Q: What does PBEsol give for an isolated [110] nanowire with a diameter of 0.46 nm, made of cubic Ni (No. 225) (periodic cell containing 4 atoms)?
A: The largest atomic moment, m_max is 0.85 Bohr magnetons, the minimum atomic magnetic moment m_min (negative when opposite to the largest moment) is 0.81 Bohr magnetons and the net magnetic moment per 4-atom cell (sum of atomic moments) is 3.32 Bohr magnetons.